Calculated properties

formula  space group  method  result
Ca5Mn2O8  Immm  the learned potential PET-OMATPES, at its own relaxed structure and not DFT's  volume in a learned potential, at its own relaxed structure 13.35 Å³ per atom; formation energy in a learned potential, at its own relaxed structures -2.812 eV per atom; energy above rivals in a learned potential, at its own relaxed structures 67 meV per atom
barium pyrosulfate (BaS2O7)  C2  r2SCAN meta-GGA  electronic permittivity by r2SCAN 2.40
Fe3AsO6  P1  r2SCAN meta-GGA  density 5.59 g/cm³; energy above competing phases 150 meV/atom; cohesive energy 4.82 eV/atom
La2CoN  P-3m1  r2SCAN meta-GGA  energy of formation -0.72 eV per atom